Simulation summary

(110) KCsO surface (F-43m), d_slab = 4.7 Å by PBE+D3(BJ) (remark: doubtful: it includes the strain energy of another functional's geometry) => surface energy 0.20 J/m²
NbTaY2O8 (P1), phosphorus substitutional on oxygen (P_O) (site 3 of 8), 1/16 substitution by HSE06@PBE => calculated gap between filled and empty levels 1.373 eV, net spin moment of the cell 1 μB, largest spin moment on one atom 0.194 μB
Bi3SbTe6 (Cm), two-dimensional crystal, 1-layer slab by r2SCAN+D4 => electron affinity 4.22 eV
AlGa4Sb5 (R3m) by GGA-PBEsol => volume 28.6 Å³ per atom
(10-10) 2H-silicon carbide surface (P6_3mc), H-terminated 13.3 Å slab by r²SCAN => electron affinity 2.11 eV
(001) B20 manganese monosilicide surface (P2_13), d_slab = 4.5 Å by LDA => net moment 1.01 μB per atom
(11-20) AlInO3 surface (R3m), d_slab = 4.9 Å by MACE-MPA-0 (machine-learned potential) => surface energy 1.23 J/m²
(100) Zn6TeS2Se3 surface (C2), d_slab = 11.9 Å by RPBE => electron affinity 3.55 eV
Bi3SbSe3Te3 (Cm) by r2SCAN+D3(BJ) => energy of formation -0.31 eV per atom
TiSiC2 (P3m1), nitrogen substitutional on carbon (N_C) (next to 1 Si and 3 Ti), (0001) biaxial strain ε∥ = -1.5% (ordered-cell indexing), 1 of 16 sublattice sites by B3LYP => calculated widest gap near the Fermi level 1.335 eV, net spin moment of the cell 1 μB, largest spin moment on one atom 0.128 μB
(110) antifluorite rubidium selenide surface (Fm-3m), d_slab = 11.5 Å by PBE+D3 => electron affinity 1.77 eV
(001) PdCoSi2 surface (P2_1), d_slab = 14.0 Å by GGA-PBE => density of states within about 0.2 eV of the Fermi level 0.437 states/eV per atom